DFT results

SnSe2 (#166), at the lattice parameters of ZrSe2 by rev-vdW-DF2 -> elastic stiffness coefficient c44 5.66 GPa, Hill-averaged Poisson ratio 0.290
Ga5InFe2Ti8 (#139) by r2SCAN -> formation energy from the elements -0.36 eV/atom
C14H10N4O4 (#2) by HSE06+D3 -> d_max from N to its first coordination shell 1.334 Å
TiZrHf4S2Se10 (#1), under biaxial strain of +2% in the (001) plane by r²SCAN+D3(BJ) -> length of lattice vector a 7.291 Å, lattice parameter b 7.562 Å, unit cell dimension c 9.586 Å, calculated density 6.306 g/cm3, avg. NN distance rNN 2.591 Å, shortest Zr nearest-neighbour distance 2.663 Å
Cd3BeS2Te2 (Pm), +1.5% biaxial strain in the (001) plane, other dimensions held by PBEsol -> hole effective mass mh* harmonically averaged over directions 0.215 m₀, strain energy 3.794 meV per atom, ⟨σ∥⟩ (tension positive) 1.708 GPa
Co10NiPtAl4 (Imm2) by r2SCAN (remark: doubtful: the cells may be in different spin or electronic states, so their differences needn't come from the stated change) -> density of states within about 0.4 eV of the Fermi energy 0.889 states/eV per atom, spin polarization near EF -65.57 %, maximum site-projected spin moment 1.673 μ_B
Sr3ZrFeRuO9 (P3m1) by PBEsol -> atomic volume 12.0 A^3/atom
GaTi2C (#160), -1% [1-100] uniaxial strain by HSE06 -> atomic volume 13.4 A^3/atom
CdGaSbSe (R3m) by PET-OMat-S (machine-learned potential) -> elastic stiffness coefficient c44 17.84 GPa, Hill-averaged Poisson ratio 0.295, polycrystalline longitudinal sound velocity 3.617 km/s, transverse elastic wave velocity in the polycrystal 1.951 km/s, θD from the mean sound velocity 208.6 K
TiSnBr6 (#225) by PBEsol -> photon energy at which the absorption coefficient reaches 10 μm⁻¹ 1.902 eV, reflectance at 589 nm 44.32 %, n(589 nm) 4.202, optical constant k at λ = 589 nm 1.768, n(193 nm) 1.400, optical constant k at λ = 193 nm 0.554
InTi4N2S (#187), under biaxial strain of +2.4% in the (11-20) plane by vdW-DF-cx -> atomic volume 13.5 A^3/atom
Pt3Rh2Fe (#156) by MACE-MPA-0 (machine-learned potential) -> formation energy from the elements -0.06 eV/atom
Ga6PtCa (#123), under biaxial strain of +1% in the (001) plane by r2SCAN -> length of lattice vector a 4.337 Å, unit cell dimension c 8.085 Å, calculated density 7.135 g/cm3, avg. NN distance rNN 2.627 Å, shortest Ca nearest-neighbour distance 3.298 Å, d_max from Ca to its first coordination shell 3.427 Å
D022-MgAl3 (I4/mmm) by HSE06 -> formation energy from the elements 0.00 eV/atom
Ga5Al2Sb7 (I-4m2) by PET-OMat-S (machine-learned potential) -> atomic volume 30.1 A^3/atom
Sn3Ga2Cd2 (#15), ordering with P-1 symmetry, 75% of pairs unlike by PET-OMAD-S (machine-learned potential) -> atomic volume 23.5 A^3/atom